The (10-10) surface plane of Ag3Au2Y3 (P-62m) (slab thickness = 6.4 Å) was studied in WC, where its density of states within about 0.2 eV of the Fermi level equals 0.730 states/eV per atom.